First-principles data

crystal & system & method & theoretical band gap [eV] \\
\hline
1T-MoS₂ & under 4 GPa & rSCAN & 0.00 \\